Computed values

S11 Sr3 V5 [C2/c, No. 15] | r²SCAN | mean net atomic charge of Sr from Bader analysis 1.58 e | mean net atomic charge of V from Bader analysis 1.52 e | mean net atomic charge of S from Bader analysis -1.12 e
Mg4 Ni3 Sn8 [P-4m2, No. 115] | r²SCAN | volume-specific absorption cross-section σ_abs/V of a small sphere in H₂O (400–700 nm) 13 μm²/μm³ | volume-specific absorption cross-section σ_abs/V of a small sphere in H₂O (700–1350 nm) 3.3 μm²/μm³
Mn3 Zr1 [P1, No. 1] | r²SCAN | per-atom electron population of the occupied Zr(4d) states 3.3 | centroid of the occupied Zr 4d PDOS (EF = 0) -1.82 eV | per-atom electron population of the occupied Mn(3d) states 5.6 | centroid of the occupied Mn 3d PDOS (EF = 0) -2.93 eV
Cl4 Cs1 K1 Mn1 [P21/m, No. 11] | r²SCAN+U+rVV10 shifted to the HSE06 gap | refractive index in the long-wavelength limit 1.65 | clamped-ion dielectric permittivity ε(∞) 2.71 | index of refraction at 589 nm 1.67 | long-wavelength refractive-index anisotropy 0.014 | double refraction for 589 nm light 0.015 | Abbe number (νd) 44
Fe1 Mo1 O4 [C2, No. 5] | r²SCAN+U | conduction-band effective mass along b 0.99 m_e | electron m* at 11° relative to the a–b plane normal 7.0 m_e | electron effective mass at 11° from the a axis 30 m_e
C14 ZrOs2 | r²SCAN | imaginary part of the interband dielectric function at 3 eV 20 | imaginary part of the interband dielectric function at 5 eV 12
As1 P1 Ru1 [Pmn21, No. 31] | r²SCAN | shear elastic modulus 134 GPa | modulus of elasticity in tension 321 GPa | ν 0.20 | density 7.30 g cm⁻³ | bulk modulus of elasticity 177 GPa | universal elastic anisotropy index 0.45 [expt.: As1 P1 Ru1 (loellingite, Pnnm): density = 7.41 g/cm³ (298 K)]
Cd1 Cl6 Cu2 Rb2 [C2/m, No. 12] | r²SCAN+rVV10 | valence-band separation Ev1 − Ev2 0.00 eV
ordered AgGaTe1.5S0.5 [C2, No. 5] | r²SCAN+rVV10 | incompressibility 49 GPa
Mo1 O13 P4 [P212121, No. 19] | r²SCAN | minimum phosphorus–oxygen bond distance d_min 1.45 Å | minimum molybdenum–oxygen bond distance d_min 1.85 Å
Ba2Pd2Sb [C2/c] | r²SCAN+rVV10 | mean interband ε″ (800–2500 nm) 17
Ga6 La1 Y1 [P-6m2, No. 187] | r²SCAN | avg. Bader vol. (La) 22.3 Å^3 | avg. Bader vol. (Y) 17.1 Å^3 | avg. Bader vol. (Ga) 20.7 Å^3